Calculated properties

Task: estimate the r2SCAN+rVV10 result for the reaction [C4H9O3P]H* + MoF6 → [C4H9O3P]MoF5* + HF at a full inhibitor layer of butylphosphonic acid (bound by BuPO3H2 + OH* → PC4H10O3* + H2O; 3.4 per nm²) on a-SiO2 with a surface OH coverage of 4.1 per nm² (cell footprint 1.45 nm²) (remark: not checked against measurements; from a constrained structure, not a true saddle; one patch of a glass that a learned potential made; the products lie above the transition state; the slab has a lower form; the top may be a constrained point on the way into the layer).
Answer: transition-state level, with the zero of energy at the separated reactants 0.03 eV